Computed values

At the r2SCAN + transition-state theory level, hydrogen interstitial (H_i) in amorphous In-Hf oxide with In:Hf = 5:1 (155-atom cell, configuration 4) (remark: a learned potential made the glass; the activation energy is too high, to judge by measurements on In-Ga-Zn oxides) shows an effective activation energy of defect diffusion, charge state +1, 100 to 400 °C of 1.18 eV and a log10 of the diffusion pre-exponential factor D0 in cm²/s, charge state +1, 100 to 400 °C of -1.4.
At the HISS + transition-state theory with r2SCAN prefactors level, H_i in a-In-Al-Zn-O (In:Al:Zn = 3:1:2) (154-atom cell, configuration 5) (remark: a learned potential made the glass; the activation energy is too high, to judge by measurements on In-Ga-Zn oxides) shows an effective activation energy of defect diffusion, charge state +1, 100 to 400 °C of 1.23 eV and a log10 of the diffusion pre-exponential factor D0 in cm²/s, charge state +1, 100 to 400 °C of -1.4.
At the HSE06 + transition-state theory with r2SCAN prefactors level, interstitial H in amorphous In-Ga-Zn oxide (In:Ga:Zn = 2:2:1) (168-atom sample no. 6) (remark: a learned potential made the glass; the activation energy is too high, to judge by measurements; corrected for the glass's own relaxation) shows an effective activation energy of defect diffusion, charge state +1, 100 to 400 °C of 1.09 eV and a log10 of the diffusion pre-exponential factor D0 in cm²/s, charge state +1, 100 to 400 °C of -1.8.
According to r2SCAN + transition-state theory, H_i in a-In-Ga-Sn-O (In:Ga:Sn = 4:1:1) (155-atom cell, configuration 3) (remark: a learned potential made the glass; the activation energy is too high, to judge by measurements on In-Ga-Zn oxides; the highest saddle's energy is only estimated) has an effective activation energy of defect diffusion, charge state +1, 100 to 400 °C of 1.24 eV and a log10 of the diffusion pre-exponential factor D0 in cm²/s, charge state +1, 100 to 400 °C of -2.0.
At the HSE06 + transition-state theory with r2SCAN prefactors level, hydrogen interstitial (H_i) in amorphous In-W oxide with In:W = 5:1 (165-atom cell, configuration 3) (remark: a learned potential made the glass; the activation energy is too high, to judge by measurements on In-Ga-Zn oxides) shows an effective activation energy of defect diffusion, charge state +1, 100 to 400 °C of 1.12 eV and a log10 of the diffusion pre-exponential factor D0 in cm²/s, charge state +1, 100 to 400 °C of -1.7.
At the HSE06 (relaxed in HSE06) + transition-state theory with r2SCAN prefactors level, interstitial H in amorphous In-Sn-Zn oxide (In:Sn:Zn = 3:1:2) (145-atom sample no. 3) (remark: a learned potential made the glass; the activation energy is too high, to judge by measurements on In-Ga-Zn oxides) shows an effective activation energy of defect diffusion, charge state +1, 100 to 400 °C of 1.12 eV and a log10 of the diffusion pre-exponential factor D0 in cm²/s, charge state +1, 100 to 400 °C of -1.3.
At the HISS + transition-state theory with r2SCAN prefactors level, hydrogen interstitial (H_i) in amorphous Ga-Zn oxide with Ga:Zn = 1:1 (162-atom cell, configuration 4) (remark: a learned potential made the glass; the activation energy is too high, to judge by measurements) shows an effective activation energy of defect diffusion, charge state +1, 100 to 400 °C of 1.33 eV and a log10 of the diffusion pre-exponential factor D0 in cm²/s, charge state +1, 100 to 400 °C of -1.4.